Computed values

When Cu3AsS4 in P-43m (-2% axial strain in the [110] direction) is calculated with PET-OMat-S (machine-learned potential), the strain energy per atom is 1.991 meV/atom and the axial stress under uniaxial loading (tensile positive) is -1.636 GPa.
We ran MACE-MPA-0 (machine-learned potential) on Ga2Zr3Hf in Fmm2 and found that its atomic volume is 20.1 Å³ per atom.
When TlYSTe in R3m is calculated with PBEsol (remark: without LO-TO splitting), the maximum zone-center phonon frequency (no LO-TO splitting) is 215 cm-1.
We ran PBEsol on Ga4HgAs4S in R3m and found that its atomic volume is 23.1 Å³ per atom.
We ran HSE06 on Ir2CdAl in P4/mmm (on the lattice of Ir2ZnAl) (remark: doubtful) and found that its ⟨vF⟩ is 10.89 10⁵ m/s.
We ran PBEsol on IrSc2Mg in P4/mmm (same cell size and shape as MgSc2Ni) and found that its DOS near EF (about ±0.2 eV) is 0.740 states/eV per atom, its free-carrier plasma energy averaged over all directions is 3.554 eV, its Drude plasma frequency for light polarized in the basal plane is 3.979 eV, its ωp ∥ c is 2.495 eV, its orientation-averaged ρλ product is 14.05 10⁻¹⁶ Ω m² and its bulk resistivity × MFP, basal plane is 11.69 10⁻¹⁶ Ω m².
We ran PBEsol on VTiGe in Pmm2 and found that its vt (polycrystal) is 2.658 km s⁻¹ and its Debye temperature from elastic wave velocities is 364.6 K.
When PtRh2Ru in I-4m2 is calculated with rev-vdW-DF2, the atomic volume is 14.2 Å³ per atom.